When FrNaBr₂ (space group P4/nmm, #129) is calculated with r²SCAN+rVV10 shifted to the HSE06 gap, the direct absorption edge (α = 1 μm⁻¹) is 5.18 eV, the computed absorption onset relative to the band gap is 0.08 eV, the direct absorption edge (α = 10 μm⁻¹) is 6.17 eV, the α_direct at λ = 589 nm is 0.00 per μm and the ideal solar conversion efficiency of a 0.5 micron thick PV cell without phonon-assisted absorption is 0.0 %.
When Na2SO4·8H2O (space group P-1) is calculated with r²SCAN+rVV10 shifted to the HSE06 gap, the direct absorption edge (α = 1 μm⁻¹) is 7.74 eV, the computed absorption onset relative to the band gap is 0.52 eV, the direct absorption edge (α = 10 μm⁻¹) is 9.04 eV, the α_direct at λ = 589 nm is 0.00 per μm and the ideal solar conversion efficiency of a 0.5 micron thick PV cell without phonon-assisted absorption is 0.0 %.
We ran r²SCAN shifted to the HSE06 gap on Ba3NpO6 (space group C2/m) and found that its direct absorption edge (α = 1 μm⁻¹) is 5.02 eV, its computed absorption onset relative to the band gap is 0.92 eV, its direct absorption edge (α = 10 μm⁻¹) is 5.23 eV, its α_direct at λ = 589 nm is 0.00 per μm and its ideal solar conversion efficiency of a 0.5 micron thick PV cell without phonon-assisted absorption is 0.0 %.
When K3LiCd2H8 (space group P-3m1) is calculated with r²SCAN shifted to the HSE06 gap, the direct absorption edge (α = 1 μm⁻¹) is 5.30 eV, the computed absorption onset relative to the band gap is 0.55 eV, the direct absorption edge (α = 10 μm⁻¹) is 5.44 eV, the α_direct at λ = 589 nm is 0.00 per μm and the ideal solar conversion efficiency of a 0.5 micron thick PV cell without phonon-assisted absorption is 0.0 %.
We ran r²SCAN+rVV10 shifted to the HSE06 gap on C₁₄H₁₂O₅ (space group P1̄, #2) and found that its direct absorption edge (α = 1 μm⁻¹) is 3.62 eV, its computed absorption onset relative to the band gap is 0.06 eV, its direct absorption edge (α = 10 μm⁻¹) is 3.69 eV, its α_direct at λ = 589 nm is 0.00 per μm and its ideal solar conversion efficiency of a 0.5 micron thick PV cell without phonon-assisted absorption is 0.8 %.
When CsEr₅S₈ (space group C2/m, #12) is calculated with r²SCAN+rVV10 shifted to the HSE06 gap (remark: 4f levels left out), the direct absorption edge (α = 1 μm⁻¹) is 3.32 eV, the computed absorption onset relative to the band gap is 0.31 eV, the direct absorption edge (α = 10 μm⁻¹) is 3.85 eV, the α_direct at λ = 589 nm is 0.00 per μm and the ideal solar conversion efficiency of a 0.5 micron thick PV cell without phonon-assisted absorption is 1.8 %.
When Ba₃FeRhO₆ (space group R3̄c, #167) is calculated with r²SCAN+U shifted to the HSE06 gap, the direct absorption edge (α = 1 μm⁻¹) is 3.04 eV, the computed absorption onset relative to the band gap is 0.04 eV, the direct absorption edge (α = 10 μm⁻¹) is 3.40 eV, the α_direct at λ = 589 nm is 0.00 per μm and the ideal solar conversion efficiency of a 0.5 micron thick PV cell without phonon-assisted absorption is 4.1 %.
When Y₃GeO₅(OH)₃ (space group P2₁/m, #11) is calculated with r²SCAN shifted to the HSE06 gap, the direct absorption edge (α = 1 μm⁻¹) is 6.30 eV, the computed absorption onset relative to the band gap is 0.20 eV, the direct absorption edge (α = 10 μm⁻¹) is 6.97 eV, the α_direct at λ = 589 nm is 0.00 per μm and the ideal solar conversion efficiency of a 0.5 micron thick PV cell without phonon-assisted absorption is 0.0 %.
When K3Ce2AcSe6 (space group C2/m) is calculated with r²SCAN+rVV10 shifted to the HSE06 gap, the direct absorption edge (α = 1 μm⁻¹) is 3.31 eV, the computed absorption onset relative to the band gap is 0.21 eV, the direct absorption edge (α = 10 μm⁻¹) is 5.11 eV, the α_direct at λ = 589 nm is 0.00 per μm and the ideal solar conversion efficiency of a 0.5 micron thick PV cell without phonon-assisted absorption is 1.1 %.
We ran r²SCAN shifted to the HSE06 gap on Na4SnGe2S6 (space group C2) and found that its direct absorption edge (α = 1 μm⁻¹) is 2.79 eV, its computed absorption onset relative to the band gap is 0.13 eV, its direct absorption edge (α = 10 μm⁻¹) is 2.94 eV, its α_direct at λ = 589 nm is 0.00 per μm and its ideal solar conversion efficiency of a 0.5 micron thick PV cell without phonon-assisted absorption is 6.7 %.
We ran r²SCAN shifted to the HSE06 gap on SrZnAs₂O₇ (space group P2₁/c, #14) and found that its direct absorption edge (α = 1 μm⁻¹) is 5.62 eV, its computed absorption onset relative to the band gap is 0.51 eV, its direct absorption edge (α = 10 μm⁻¹) is 6.26 eV, its α_direct at λ = 589 nm is 0.00 per μm and its ideal solar conversion efficiency of a 0.5 micron thick PV cell without phonon-assisted absorption is 0.0 %.
We ran r²SCAN shifted to the HSE06 gap on K₂Sr(SeO₄)₂ (space group R3̄m, #166) and found that its direct absorption edge (α = 1 μm⁻¹) is 6.70 eV, its computed absorption onset relative to the band gap is 0.65 eV, its direct absorption edge (α = 10 μm⁻¹) is 7.11 eV, its α_direct at λ = 589 nm is 0.00 per μm and its ideal solar conversion efficiency of a 0.5 micron thick PV cell without phonon-assisted absorption is 0.0 %.
We ran r²SCAN+rVV10 shifted to the HSE06 gap on Cs₆AgCl₅ (space group C2/m, #12) and found that its direct absorption edge (α = 1 μm⁻¹) is 3.22 eV, its computed absorption onset relative to the band gap is 0.04 eV, its direct absorption edge (α = 10 μm⁻¹) is 3.31 eV, its α_direct at λ = 589 nm is 0.00 per μm and its ideal solar conversion efficiency of a 0.5 micron thick PV cell without phonon-assisted absorption is 2.7 %.
When ScInF6 (space group R-3) is calculated with r²SCAN shifted to the HSE06 gap, the direct absorption edge (α = 1 μm⁻¹) is 8.70 eV, the computed absorption onset relative to the band gap is 0.33 eV, the direct absorption edge (α = 10 μm⁻¹) is 8.94 eV, the α_direct at λ = 589 nm is 0.00 per μm and the ideal solar conversion efficiency of a 0.5 micron thick PV cell without phonon-assisted absorption is 0.0 %.
We ran r²SCAN+U shifted to the HSE06 gap on SrCo₂(PO₄)₂ (space group P1̄, #2) and found that its direct absorption edge (α = 1 μm⁻¹) is 4.77 eV, its computed absorption onset relative to the band gap is 0.27 eV, its direct absorption edge (α = 10 μm⁻¹) is 6.07 eV, its α_direct at λ = 589 nm is 0.00 per μm and its ideal solar conversion efficiency of a 0.5 micron thick PV cell without phonon-assisted absorption is 0.0 %.
When In₂ZrBr₆ (space group P4/mnc, #128) is calculated with r²SCAN+rVV10 shifted to the HSE06 gap, the direct absorption edge (α = 1 μm⁻¹) is 3.16 eV, the computed absorption onset relative to the band gap is 0.25 eV, the direct absorption edge (α = 10 μm⁻¹) is 3.36 eV, the α_direct at λ = 589 nm is 0.00 per μm and the ideal solar conversion efficiency of a 0.5 micron thick PV cell without phonon-assisted absorption is 3.7 %.
We ran r²SCAN shifted to the HSE06 gap on Cs₂PbF₆ (space group P3̄m1, #164) and found that its direct absorption edge (α = 1 μm⁻¹) is 5.82 eV, its computed absorption onset relative to the band gap is 0.02 eV, its direct absorption edge (α = 10 μm⁻¹) is 6.10 eV, its α_direct at λ = 589 nm is 0.00 per μm and its ideal solar conversion efficiency of a 0.5 micron thick PV cell without phonon-assisted absorption is 0.0 %.
When TlH₂F₃ (space group C2/c, #15) is calculated with r²SCAN shifted to the HSE06 gap, the direct absorption edge (α = 1 μm⁻¹) is 5.93 eV, the computed absorption onset relative to the band gap is 0.08 eV, the direct absorption edge (α = 10 μm⁻¹) is 6.20 eV, the α_direct at λ = 589 nm is 0.00 per μm and the ideal solar conversion efficiency of a 0.5 micron thick PV cell without phonon-assisted absorption is 0.0 %.
We ran r²SCAN+rVV10 shifted to the HSE06 gap on C₈H₈N₄S (space group P1̄, #2) and found that its direct absorption edge (α = 1 μm⁻¹) is 3.47 eV, its computed absorption onset relative to the band gap is 0.13 eV, its direct absorption edge (α = 10 μm⁻¹) is 3.49 eV, its α_direct at λ = 589 nm is 0.00 per μm and its ideal solar conversion efficiency of a 0.5 micron thick PV cell without phonon-assisted absorption is 1.3 %.
When Na₂Ca₂NpO₆ (space group C2/m, #12) is calculated with r²SCAN shifted to the HSE06 gap, the direct absorption edge (α = 1 μm⁻¹) is 5.25 eV, the computed absorption onset relative to the band gap is 1.05 eV, the direct absorption edge (α = 10 μm⁻¹) is 5.40 eV, the α_direct at λ = 589 nm is 0.00 per μm and the ideal solar conversion efficiency of a 0.5 micron thick PV cell without phonon-assisted absorption is 0.0 %.
We ran r²SCAN+rVV10 shifted to the HSE06 gap on Fr₂Ag₂ZrSe₄ (space group C222, #21) and found that its direct absorption edge (α = 1 μm⁻¹) is 3.09 eV, its computed absorption onset relative to the band gap is 0.46 eV, its direct absorption edge (α = 10 μm⁻¹) is 3.41 eV, its α_direct at λ = 589 nm is 0.00 per μm and its ideal solar conversion efficiency of a 0.5 micron thick PV cell without phonon-assisted absorption is 3.2 %.
When Cs₂NaC₆N₉ (space group P6₃/m, #176) is calculated with r²SCAN shifted to the HSE06 gap, the direct absorption edge (α = 1 μm⁻¹) is 6.31 eV, the computed absorption onset relative to the band gap is 0.58 eV, the direct absorption edge (α = 10 μm⁻¹) is 6.56 eV, the α_direct at λ = 589 nm is 0.00 per μm and the ideal solar conversion efficiency of a 0.5 micron thick PV cell without phonon-assisted absorption is 0.0 %.
We ran r²SCAN shifted to the HSE06 gap on La2Ag2Ti3O10 (space group I4/mmm) and found that its direct absorption edge (α = 1 μm⁻¹) is 4.09 eV, its computed absorption onset relative to the band gap is 0.74 eV, its direct absorption edge (α = 10 μm⁻¹) is 4.55 eV, its α_direct at λ = 589 nm is 0.00 per μm and its ideal solar conversion efficiency of a 0.5 micron thick PV cell without phonon-assisted absorption is 0.0 %.
We ran r²SCAN+rVV10 shifted to the HSE06 gap on Cs₂NaLiSe₂ (space group Ibam, #72) and found that its direct absorption edge (α = 1 μm⁻¹) is 3.39 eV, its computed absorption onset relative to the band gap is 0.12 eV, its direct absorption edge (α = 10 μm⁻¹) is 4.07 eV, its α_direct at λ = 589 nm is 0.00 per μm and its ideal solar conversion efficiency of a 0.5 micron thick PV cell without phonon-assisted absorption is 1.6 %.